Ta in place of one Mo atom 0.7 Å below the stepped Mo(321) surface was studied in r2SCAN+rVV10 on rescaled rev-vdW-DF2 geometries (remark: the same calculation in rev-vdW-DF2 missed its lab check on pure metals), where its substitution energy (Ta taken from solid Ta, Mo returned to solid Mo) equals -0.52 eV and its segregation energy (from the like site 4.0 Å deep, negative if this site is favored) equals 0.02 eV.